Simulation summary

crystal	space group	case	method	remark	result
surface-hydroxylated m-ZrO2(-111) (4.5 OH_br/nm²)	-	surface O atom (bonded to 3 Zr, and to Zr of the adsorbate; 1.9 Å below the adsorbate-free surface's top heavy atom) beside the adsorbed product of the step O-H* + (O)2Zr(NMe2)2* → (O)3Zr(NMe2)* + HNMe2 (earlier: Zr(NMe2)4 binds at O-H and loses NMe2 as HNMe2, then the grafted group loses NMe2 as HNMe2 to another O-H), coverage 0.75 per nm²	r2SCAN+rVV10	the product may have lower forms	d_min(O–Zr) 2.09 Å; largest bond length d(O–Zr) 2.22 Å; O(surface)-Zr(adsorbate) bond distance 2.74 Å
C diffusion along the coincidence interface of Ir(111) with N-terminated wurtzite AlN(000-1)	-	matched at 4:3 surface cells, rotated by 30°, AlN strained by 1% and 1%	RPBE	the same calculation in r2SCAN missed its lab check; an idealized interface	E_segr vs the solute in its ground-state site in bulk Ir (<0 = bound) -1.45 eV
gas-phase ligand exchange PtH(CH3)2Cp + BH3 → PtH2(CH3)Cp + BH2CH3	-	-	PBE0-D3(BJ)//ωB97X-D3(BJ)	not checked against measurements; a lower saddle may exist	activation enthalpy at 298 K relative to the separated reactants on the singlet surface 49.2 kJ mol⁻¹
the reaction Ir(C2H4)2(Cp)* + O* → Ir(C2H4)2* + cyclo[CH(O)CHCHCHCH]* on Ir(100)	-	-	optB88-vdW//rev-vdW-DF2	this method puts whole depositions too far uphill; a bond is so stretched that an adsorbate may be little more than its pieces	ΔE_rxn (species adsorbed separately) -3.27 eV
hydroxylated m-HfO2(-111) surface (OH coverage: 2.3 nm⁻² terminal, 2.3 nm⁻² bridging)	-	band of the Hf-F stretch of F bonded to Hf and Mo (one mode per cell) at the reacting site after the step O-MoF5* + H2O → O-MoF4(OH)* + HF (earlier: MoF6 binds at O-H and loses F as HF), 1.3 nm² cell	GGA-PBEsol	not checked against measurements; other bonds also changed, which the equation doesn't show; the product may have lower forms; less sure, as it couples to atoms that were held; rough, from few k-points	in-plane IR intensity per cell (x + y) 14 km/mol
perovskite BaTiO3 with 1 W substituting for Ti and 1 Ba vacancy per 8 formula units	-	lowest arrangement found, stress-free, space group R3m	r2SCAN+rVV10	not checked against measurements	average Ba bond length 2.814 Å; d_min of Ba bonds 2.696 Å; effective coordination number of Ba 11.8; largest barium shift from the ideal position 0.14 Å; average Ti bond length 1.943 Å; d_min of Ti bonds 1.838 Å
β-Si3N4(0001) with 6.0 NH2 and 6.0 NH per nm²	-	reaction N-SiF3* + NH3 → N-SiF2(NH2)* + HF (co-reactant's ligand exchange; following N-H* + SiF4 → N-SiF3* + HF; the grafted Si is bonded to one NH of the surface), 1.50 nm² cell	transition-state theory on rev-vdW-DF2//r2SCAN+rVV10	r2SCAN+rVV10 missed its lab check on barriers; the products lie above the transition state	log10 of the first-order rate constant in s⁻¹ for barrier crossing from the adsorbed state at 300 °C 7.3; log10 of the first-order rate constant in s⁻¹ for barrier crossing from the adsorbed state at 400 °C 8.1
Ni3Sn4	C2/m, no. 12	Ni3Sn4-type structure, axes b < c < a, β = 105°, in shear on (100) along [010], other stresses relaxed	RPBE	the same calculation in r2SCAN missed its lab check	τ_ideal (true shear stress, first peak) 7.27 GPa
amorphous oxide of In and Zn in the atomic ratio 1:1	-	O atom (neighbours Zn at 1.96 Å (which has 4 O), Zn at 1.98 Å (4 O), In at 2.09 Å (5 O), In at 2.28 Å (6 O)), defect-free, quenched sample 7	LAK ΔSCF on r2SCAN geometries	not checked against measurements; a learned potential made the glass	oxygen 1s core-level binding energy minus its mean value in the film without defects 0.40 eV
near-interfacial V_O in an amorphous La2O3/SiO2 bilayer, both layers amorphous	-	1.2 Å into the amorphous SiO2 from interface 1, total charge 0, reaction: Si-Si + H2O → Si-OH + H-Si	RPBE	one path at one site in one model; a route with other bond changes is lower; the reactants have a lower arrangement; not checked against measurements	forward reaction barrier 1.70 eV
the reaction Rh(hfac)(CO)2* → Rh(hfac)(CO)* + CO* on Rh(111) precovered with 7.6 O per nm²	-	1.57 nm² cell, hfac: hexafluoroacetylacetonate	r2SCAN+rVV10//rev-vdW-DF2	the same calculation in rev-vdW-DF2 missed its lab check on clean surfaces' barriers; the layer has a lower arrangement that the search missed; the layer rearranges into a higher form than its reference, and a lower one may exist; the search may have missed a lower arrangement of the layer; the slab's lower magnetic state isn't used	energy of the activated complex relative to the reactant in the gas phase -2.01 eV; coverage-induced shift of the transition-state energy from its clean-surface value, both relative to the gas phase 1.81 eV
amorphous SiO2 with 4.1 OH per nm²	-	band of the bend of CH bonded to two C and Ru (mixed with the C-C stretch of CH bonded to two C and Ru; the highest in wavenumber of 4 such; 2 modes per cell) at the reacting site before the step O-H* + O-Ru(C5H5)* → (O)2Ru* + CpH (earlier: RuCp2 binds at O-H and loses Cp as CpH), 1.5 nm² cell	r2SCAN+rVV10	one small patch, and a learned potential made the glass	fraction of the band's vibrational character from the assigned motion 59 %